Calculated properties

Crystal  Symmetry  System  Functional  Remark  Result
V/N co-substituted anatase TiO2 with 1 V on the Ti sublattice and 1 N on the O sublattice per 16 f.u.  -  most stable configuration found, fully relaxed, Pm symmetry, ideal anatase axes, a ≤ b  DFT-LDA  not checked against measurements  unit cell parameter a 3.732 Å; b 3.763 Å; lattice constant c 9.406 Å; unit-cell volume per formula unit (V/Z) 33.03 Å^3; largest deviation of α, β or γ from 90° 0.2 deg
gaseous 2-C5F8  -  name: octafluoro-2-pentyne  binary-encounter-Bethe (BEB) theory on G0W0 levels//ωB97X-D3(BJ)  not checked against measurements  total electron-impact ionization cross section at 15 eV 0.328 Å²; total electron-impact ionization cross section at 20 eV 2.07 Å²; total electron-impact ionization cross section at 30 eV 6.90 Å²; total electron-impact ionization cross section at 50 eV 12.6 Å²; total electron-impact ionization cross section at 70 eV 15.1 Å²; total electron-impact ionization cross section at 100 eV 16.3 Å²
HfZrO4  Pc  complex of a Mg atom occupying a Hf lattice site and a H interstitial (Mg_{Hf}–H_{i}), spin-polarized, total moment 0 μB at charge state +1 and 1 μB at charge state 0  HISS  one charge is never the lowest (negative U); one vibration describes it poorly; such values missed their lab check  ħω_eff, charge state q = +1, along the +1/0 configuration coordinate 83 meV; ħω_eff, charge state q = 0, along the +1/0 configuration coordinate 37 meV
B_Ge + H near the GeO2/Ge(001) interface  -  3.6 Å on the germanium side of interface no. 1  TASK  one site in one model; shallow levels aren't counted  charge state of lowest formation energy with EF at the germanium valence band edge 0.00 e; thermodynamically stable charge state for EF at the Ge CBM -2 e